Simulation summary

## tetragonal Sn₂RbCl₅ (No. 140)
r2SCAN+rVV10 results
m*_DOS,h: 4.63 m_0
energy separation to the next band at the valence band maximum: 0.26 eV
closest approach in energy of the top valence band to the next lower band around the VBM: 0.05 eV

## NaOH·2H2O (Pmm2)
r2SCAN+rVV10 results
m*_DOS,h: 4.98 m_0
energy separation to the next band at the valence band maximum: 0.35 eV
closest approach in energy of the top valence band to the next lower band around the VBM: 0.23 eV